Computed values

According to DFT (r2SCAN), V at the fcc Cu Σ5 (310)[001] symmetric tilt GB (Cu substitutional site, 2.7 Å off the boundary plane, 1 solute/0.81 nm²) (remark: this method missed its lab check) has a ΔE_seg (bulk Cu substitutional reference, negative = exothermic segregation) of -0.05 eV.
At the HSE06 on r2SCAN+rVV10 geometries level, the polar Pca2₁ phase of HfO2 with 6.25 cat.% La and compensating vacancies on 1.56% of O sites (biaxially strained (-3%) (001) film, single Hf30La2O63 SQS, coherent polarization reversal by exchange of the polar and nonpolar spacer layers) shows a computed band gap (at the transition state) of 5.26 eV.
At the PBEsol on HSE06 geometries level, the N_{O}–v_{O} pair in zirconium silicate (space group I4_1/amd, #141) (charge +2, spin 1/2, about Cs symmetry, nucleus: O with 1 Si at 1.63 Å and 2 Zr at 2.15 to 2.29 Å, 2.89 Å from the atom with the most spin, mean of 2 alike) shows an isotropic hyperfine parameter a for ¹⁷O of -1.13 MHz, an electron–nuclear dipolar coupling constant T for ¹⁷O (A∥ = A_iso + 2T) of -2.83 MHz, an e²qQ/h for ¹⁷O of -2.69 MHz and a net unpaired spin inside the atomic Voronoi polyhedron of 0.016 electrons.
According to HSE06 (partly with r2SCAN force constants) + T-matrix, Mg_{Ga} in alpha-gallium oxide (space group R-3c, #167) (net charge +1 e) (remark: not checked against measurements; the defect's scattering is probably a little low; a charged defect's resonance can depend on the cell's size) has a lowest phonon resonance frequency (sharp or broad resonance) in the scattering phase shifts of 3.4 THz.
At the DFT (r2SCAN) level, Cu on Zn's site next to Si on Zn's site in wurtzite ZnO (space group P63mc) (charge +2, C1 symmetry, local vibrational mode: the 4th highest of 4, mostly of atoms other than the defect's Si) (remark: its lab check passed, but had no case like this) shows a change in harmonic wavenumber when the defect's silicon-28 atom is replaced by silicon-30 of -0.8 cm-1.
According to LAK on r2SCAN geometries, an O atom (bonded to 2 In and 1 Ga; 4.00 Å from the defect) at an O vacancy (charge 0; the missing O was bonded to 1 In and 2 Ga; nearest metals Ga at 1.3 Å, In at 1.9 Å, Ga at 2.0 Å, Zn at 3.3 Å and Ga at 3.4 Å) in amorphous In-Ga-Zn-O (In:Ga:Zn = 1:4:1) (remark: such values missed their lab check; a learned potential made the glass) has a NQCC C_Q for ¹⁷O of 5.52 MHz.
According to PBEsol + harmonic transition-state theory on rescaled r2SCAN geometries and vibrations, diffusion of interstitial P in tantalum carbide (space group Fm-3m, #225) (resting configuration: P substitutes for C and expels it, in P2 gas at 1 bar, ideal dilute solution without compound formation) (remark: not checked against measurements; the small cell strains the interstitial, raising its energy; the small cell strains the saddle, raising its energy; reaching this path from the most stable site may cost more) has a log10 P (permeability in atoms/m/s, T = 100 °C) of -100.7, a log10 P (permeability in atoms/m/s, T = 400 °C) of -48.1 and a log10 P (permeability in atoms/m/s, T = 800 °C) of -23.7.
At the DFT (r2SCAN) level, an O atom (bonded to 1 Ga and 2 Zn; 3.17 Å from the defect) at an O vacancy (charge +2; the missing O was bonded to 2 In, 1 Ga and 1 Zn; nearest metals In at 2.3 Å, Zn at 2.5 Å, Ga at 2.8 Å, In at 2.8 Å and Ga at 3.0 Å) in amorphous In-Ga-Zn-O (In:Ga:Zn = 1:1:2) (remark: such values missed their lab check; a learned potential made the glass; the sign means little, as η is near 1) shows a NQCC C_Q for ¹⁷O of -4.89 MHz and an EFG asymmetry parameter η of 0.93.
According to r2SCAN+rVV10, a surface Ga atom (bonded to 4 O, and to O of the adsorbate; 2.2 Å below the adsorbate-free surface's top heavy atom) beside the adsorbed product of the step O-InCl2* + H2O → O-InCl(OH)* + HCl (earlier: InCl3 monomer binds at O-H and loses Cl as HCl) on am-InGaZnO4 with a surface OH concentration of 6.9 per nm² (adsorbed at an areal density of 0.86/nm²) (remark: one small patch, and a learned potential made the glass; the surface is metastable, as it has a lower form; the product may have lower forms) has a minimum bond distance r_min(Ga–O) of 1.84 Å, a distance from Ga to its farthest bonded O neighbor of 2.02 Å and an interatomic distance of the Ga-O bond (substrate to adsorbate) of 2.04 Å.
According to RPBE//rev-vdW-DF2, the reaction AlH(acac)* → Al(acac)* + H* on Al/Cu-terminated η2-CuAl(001) (axes b < c < a) (acac: acetylacetonate) has an E_TS − E_IS, with the adsorbed reactant as initial state of 1.20 eV.
According to TASK on r2SCAN geometries, silicon-doped InAlP2 (P-4m2) with [Si_Al] = 1.4×10²¹ cm⁻³ (12.5% of that sublattice) (ordered alloy, neutral dopants in a periodic supercell, undoped r2SCAN lattice parameters, without SOC) (remark: the same calculation in HSE06 missed its lab check; the band edge that is followed isn't the host's outermost in this method) has a computed ΔE_g (undoped host, same electron density, jellium background) of -0.070 eV.
According to ωB97X-D3(BJ), WH2Cl3 + AlH3 → WH3Cl2 + AlH2Cl (gas-phase ligand exchange) has a separation between the Al and H atoms of the second reactant's reacting bond of 1.59 Å, an Al-H Mayer BO (reacting bond, reactant 2) of 0.95 and an aluminum partial charge in reactant 2 (Hirshfeld scheme) of 0.49 e.